a-Mo80Al20, structure obtained by quenching the liquid by DFT (PBEsol) (remark: one sample is partly crystalline; not fully relaxed; a learned potential made the glass) -> density of states at the Fermi level 0.75 states/(eV atom)
Ru (space group P63/mmc), randomly placed interstitial C atoms, 3.1 per 100 lattice sites by LDA on PBEsol geometries -> density of states at the Fermi level 0.82 states/(eV atom)
RhSi (space group Pnma), free-standing 1.06 nm diameter [010] nanowire, 20 atoms per repeat, as Rh10Si10 by PBEsol on rescaled r2SCAN geometries (remark: partly reconstructed from the ideal cut) -> density of states at the Fermi level 0.714 states/(eV atom)
TiSi2 (space group Fddd), randomly placed B atoms on Si sites, 11.9 per 100 lattice sites, or 18% of the Si sites by LDA on PBEsol geometries -> density of states at the Fermi level 0.44 states/(eV atom)
a-AuAl, structure obtained by quenching the liquid by LDA on PBEsol geometries (remark: a learned potential made the glass) -> density of states at the Fermi level 0.29 states/(eV atom), energy above the P21/m crystal 0.118 eV/atom
RuSi (space group Pm-3m), free-standing 0.82 nm thick (110) film, 4 atomic layers by DFT (r2SCAN) -> density of states at the Fermi level 0.353 states/(eV atom)
PtAl (space group P213), unsupported Ø 0.55 nm nanowire with [100] axial orientation, made, modeled as a periodic Al4Pt4 cell of 8 atoms by RPBE on rescaled r2SCAN geometries (remark: partly reconstructed from the ideal cut) -> density of states at the Fermi level 0.493 states/(eV atom)
MoP (space group P-6m2), free-standing 0.8 nm thick (0001) film, 5 atomic layers, both faces Mo-terminated, with 5.5 H atoms/nm² adsorbed in an ordered layer on the top face by DFT (r2SCAN) (remark: magnetic here, unlike the bulk, perhaps spuriously; functionals differ widely on its moments) -> density of states at the Fermi level (per atom of the conductor) 0.804 states/(eV atom)
MoSi2 (space group I4/mmm), freestanding (001) thin film (t = 3.13 nm), atomic layers: 24, termination: Si on Mo (both surfaces), as-cut outer layer spacing: 1.29 Å by DFT (r2SCAN) -> density of states at the Fermi level 0.123 states/(eV atom)
Au (space group Fm-3m), unsupported Ø 1.56 nm nanowire with [100] axial orientation, made, 45 atoms per unit cell by RPBE on rescaled r2SCAN geometries -> density of states at the Fermi level 0.258 states/(eV atom)
RuAl (space group Pm-3m), free-standing 0.78 nm thick (111) film, 9 atomic layers, both faces Al-terminated, with 6.5 H atoms/nm² adsorbed in an ordered layer on the top face by RPBE on rescaled r2SCAN geometries -> density of states at the Fermi level (per atom of the conductor) 0.605 states/(eV atom)
TaN (space group Fm-3m), random vacancies on the Ta sublattice, defect-to-lattice-site ratio 2.9:100, corresponding to 6% of the tantalum positions by r2SCAN on PBEsol geometries (remark: the perfect host distorts too) -> density of states at the Fermi level 0.30 states/(eV atom)
Cu (space group Fm-3m), unsupported Ø 0.63 nm nanowire with [110] axial orientation, made, 7 atoms per unit cell by DFT (r2SCAN) -> density of states at the Fermi level 0.410 states/(eV atom)
amorphous Al3Ir, melt-quenched by r2SCAN on PBEsol geometries (remark: a learned potential made the glass) -> density of states at the Fermi level 0.26 states/(eV atom), energy above the P63/mmc crystal 0.189 eV/atom
Al3Ta (space group I4/mmm), aluminum atoms randomly occupying tantalum lattice sites, D0₂₂ structure, 6.2 defects per 100 lattice sites, i.e. 25% of the Ta sublattice by r2SCAN on PBEsol geometries -> density of states at the Fermi level 0.27 states/(eV atom)
WSi2 (space group I4/mmm), randomly placed P atoms on Si sites, 3.2 per 100 lattice sites, or 5% of the Si sites by r2SCAN on PBEsol geometries -> density of states at the Fermi level 0.15 states/(eV atom)
Mo3Si (space group Pm-3n), unsupported Ø 0.42 nm nanowire with [111] axial orientation, made, modeled as a periodic Mo6Si2 cell of 8 atoms by RPBE on rescaled r2SCAN geometries (remark: partly reconstructed from the ideal cut) -> density of states at the Fermi level (broadened, with the Fermi level inside its gap) 0.0003 states/(eV atom)
NbAs (space group I41md), free-standing 1.77 nm thick (001) film, 12 atomic layers, unlike faces with the top one Nb-terminated, with 8.3 N atoms/nm² adsorbed in an ordered layer on the top face by DFT (r2SCAN) -> density of states at the Fermi level (per atom of the conductor) 0.338 states/(eV atom)
Ta2N (space group P-3m1), hydrogen atoms randomly occupying nitrogen lattice sites, defect-to-lattice-site ratio 6.1:100, corresponding to 18% of the nitrogen positions by DFT (PBEsol) -> density of states at the Fermi level 0.46 states/(eV atom)
CoSi2 (space group Fm-3m), freestanding (111) thin film (t = 1.23 nm), slab of 12 atomic layers cleaved to leave Si 0.77 Å above the underlying Co plane on each face, upper face carrying an ordered array of 8.2 O adatoms per nm² by DFT (r2SCAN) -> density of states at the Fermi level (per atom of the conductor) 0.494 states/(eV atom)
Rh (space group Fm-3m), aluminum atoms randomly occupying rhodium lattice sites, 5.8 defects per 100 lattice sites by LDA on PBEsol geometries -> density of states at the Fermi level 1.2 states/(eV atom)
CuAl2 (space group I4/mcm), random vacancies on the Al sublattice, defect-to-lattice-site ratio 11.9:100, corresponding to 18% of the aluminum positions by r2SCAN on PBEsol geometries (remark: the lattice partly rebuilt itself on relaxing; a cell changed shape, which a film might not allow) -> density of states at the Fermi level 0.29 states/(eV atom)
Mo (space group Im-3m), freestanding (110) thin film (t = 1.78 nm), 8 atomic planes, ordered array of 7.1 H adatoms per nm² on the upper surface by RPBE on rescaled r2SCAN geometries -> density of states at the Fermi level (per atom of the conductor) 0.805 states/(eV atom)
Ta (space group Im-3m), free-standing 1.81 nm thick (111) film, 19 atomic layers by RPBE on rescaled r2SCAN geometries (remark: functionals differ widely on its moments) -> density of states at the Fermi level 1.45 states/(eV atom)
Ru2Al3 (space group I4/mmm), atomic site-swapping disorder, long-range atomic order 0.00, ordered limit 1, random limit 0 by LDA on PBEsol geometries (remark: run without spin, though such a defect may be magnetic; the lattice partly rebuilt itself on relaxing; a cell changed shape, which a film might not allow) -> density of states at the Fermi level 0.54 states/(eV atom), energy above the perfect crystal 0.325 eV/atom
Os (space group P63/mmc), free-standing 0.41 nm thick (11-20) film, 3 atomic layers by DFT (r2SCAN) (remark: magnetic here, unlike the bulk, perhaps spuriously; functionals differ widely on its moments; another spin state competes) -> density of states at the Fermi level 0.786 states/(eV atom)
NiSi (space group Pnma), boron atoms randomly occupying silicon lattice sites, defect-to-lattice-site ratio 3.1:100, corresponding to 6% of the silicon positions by LDA on PBEsol geometries -> density of states at the Fermi level 0.27 states/(eV atom)
a-Cu80Al20, structure obtained by quenching the liquid by LDA on PBEsol geometries (remark: one sample is partly crystalline; a learned potential made the glass) -> density of states at the Fermi level 0.31 states/(eV atom)
TiAl (space group P4/mmm), freestanding (110) thin film (t = 0.7 nm), 5-atomic-layer film, symmetric Al termination, indexed in the four-atom cell setting by RPBE on rescaled r2SCAN geometries (remark: functionals differ widely on its moments) -> density of states at the Fermi level 1.03 states/(eV atom)
TiN (space group Fm-3m), free-standing 1.2 nm thick (110) film, 8 atomic layers by RPBE on rescaled r2SCAN geometries -> density of states at the Fermi level 0.512 states/(eV atom)
a-Mo35Al65, structure obtained by quenching the liquid by DFT (PBEsol) (remark: a learned potential made the glass) -> density of states at the Fermi level 0.49 states/(eV atom)
Ir (space group Fm-3m), unsupported Ø 0.63 nm nanowire with [110] axial orientation, made, 6 atoms per unit cell by DFT (r2SCAN) (remark: the relaxation wasn't fully converged; magnetic here, unlike the bulk, perhaps spuriously; functionals differ widely on its moments) -> density of states at the Fermi level 1.10 states/(eV atom)